Calculated properties

formula	functional	result
MoS2/MoTe2 van der Waals heterostructure	r2SCAN+rVV10 with HSE06 band edges	conduction band offset (MoS2 relative to MoTe2) -0.390 eV
PdS2 on MoTe2	r2SCAN+rVV10 with HSE06 band edges	conduction band offset (PdS2 relative to MoTe2) -0.235 eV
MoSSe/PtS2 van der Waals heterostructure	r2SCAN+rVV10 with HSE06 band edges	conduction band offset (MoSSe relative to PtS2) 0.561 eV
WS2/PdSe2 van der Waals heterostructure	r2SCAN+rVV10 with HSE06 band edges	conduction band offset (WS2 relative to PdSe2) -0.0574 eV